Crystal & Symmetry & Case & experiment & Functional & Remark & Result \\
\hline
Ga$_2$Os$_2$LaB & P4/mmm & - & - & r²SCAN & - & density 11.17 g/cm³; energy above competing phases -52 meV/atom; states at Fermi level 0.177 per eV per atom \\
Na4Zr5S11 & P2/m & - & - & GGA-PBEsol & - & volume 22.6 Å³ per atom \\
Ni$_5$YGe$_2$Si & Cmcm & - & - & r²SCAN & - & net magnetic moment 0.00 μB per atom \\
K$_2$NaNbO$_6$ & P2$_1$ & - & - & r²SCAN & - & computed least direct gap 4.19 eV \\
In$_2$PtLi$_2$ & Pn$\bar{3}$m & - & - & GGA-PBE & - & formation energy -0.36 eV per atom \\
Ba5PbP2 & C2/c & no spin & - & r2SCAN+rVV10 & - & shear modulus 13 GPa; Young's modulus 33 GPa \\
paraelectric Al$_2$BaO$_4$ & - & - & - & GGA-PBE & - & net magnetic moment 0.00 μB per atom \\
ZnMnTi2O6 & R3 & - & - & r²SCAN & - & bulk modulus 183 GPa \\
MnSrP$_2$ & Cmme & transition: Néel & - & r2SCAN fit to orders & - & Curie-Weiss temperature by the fit to orders -117 K; magnon bandwidth by the fit to orders 258 meV; magnon speed by the fit to orders 92.4 km/s \\
Fe$_4$ScSi$_8$ & I4/mmm & - & - & r²SCAN & the magnetic order is undecided & largest atomic moment 0.43 μB; magnetisation 0.00 T; size of the spin polarisation at Fermi level 0.0 %; lead of parallel spins over the best other order -1 meV per magnetic atom \\
Ag$_2$Te & P2$_1$/m & - & Ag2Te (P21/c): formation enthalpy -37.2 kJ/mol (298 K) & GGA-PBE & - & formation energy 0.06 eV per atom \\
LuHgBr3 & Pm-3m & - & - & r²SCAN & - & net magnetic moment 0.00 μB per atom \\